Simulation summary

Ce3Na3S8Sn [R-3m] by r2SCAN+rVV10 => Fermi-level DOS projected onto Ce 5d orbitals (per eV per Ce atom) 0.094, Fermi-level DOS projected onto Ce 4f orbitals (per eV per Ce atom) 2.99, Fermi-level DOS projected onto Sn 5s orbitals (per eV per Sn atom) 0.22, Fermi-level DOS projected onto Sn 5p orbitals (per eV per Sn atom) 0.009, Fermi-level DOS projected onto S 3p orbitals (per eV per S atom) 0.028
Ni8Rh2Sn [C2/m] by r2SCAN => D(E_F) with spin-orbit interaction 1.09 per eV per atom
Mn3GaC [Pm-3m] by r2SCAN => ΔE_f -0.16 eV/atom
Br6CsNaRu [C2] by r2SCAN+rVV10 => shortest Ru–Br bond length 2.48 angstrom, shortest Na–Br bond length 2.88 angstrom, shortest Cs–Br bond length 3.51 angstrom